PtAgCu2 (#225)
functional: DFT-PBEsol
density of states within about 0.2 eV of the Fermi level: 0.294 states/eV per atom
mean Fermi velocity: 8.100 10⁵ m/s
elastic constant C11: 171.3 GPa
elastic constant C12: 182.6 GPa
elastic constant C44: 104.5 GPa

Hf2TiRh (P4/mmm)
functional: DFT (LDA)
density of states within about 0.2 eV of the Fermi level: 1.217 states/eV per atom

RuPd5 (P-62m), +1.5% uniaxial strain along [11-20]
functional: DFT-PBEsol
density of states within about 0.2 eV of the Fermi level: 1.882 states/eV per atom
energy relative to the unstrained cell: 2.037 meV/atom
uniaxial stress, positive in tension: 3.024 GPa

InGaNSb (#160)
functional: DFT-r2SCAN
remark: doubtful: this method may have relaxed the cell to another structure than the given one
density of states within about 0.2 eV of the Fermi level: 0.233 states/eV per atom